DFT results

* SiF3–N(CH3)SiH3 + H2O (aqueous Si–N cleavage assisted by H3PO4, SiCN cluster model), 1 M etchant, 3 more waters treated explicitly, associative channel: ωB97M-V/SMD//B3LYP-D4 (remark: this method missed its lab check; no saddle was found, so a constrained structure stands in for it) ΔG of TS5 (Si–N cleavage) vs. separated reactants at 25 °C 3.4 kJ mol⁻¹
* OH⁻-mediated Si–O bond scission in the SiO2 model cluster Si(OSiH3)F2-OSiH3 in water, 1 M etchant, 6 more waters treated explicitly, associative channel: r²SCAN-D4/SMD//B3LYP-D4 (remark: this method missed its lab check; in ωB97M-V/SMD it lies below a neighboring minimum, so is no barrier from that side) ΔG of TS5 (Si–O cleavage) vs. separated reactants at 25 °C 7.6 kJ mol⁻¹
* aqueous cleavage of the Si-O bond of SiF3-OAl(OH)3⁻ (a cluster model of a silicate of Al) by water (helped by H3PO4), 1 M etchant, 3 more waters treated explicitly, associative channel: ωB97M-V/C-PCM//B3LYP-D4 (remark: this method missed its lab check; the vibrations don't confirm a saddle; includes the metal's uptake of water; the metal may hold too few waters; forms with a further bridge, which can be much lower, were left out) ΔG of TS5 (Si–O cleavage) vs. separated reactants at 25 °C 41.3 kJ mol⁻¹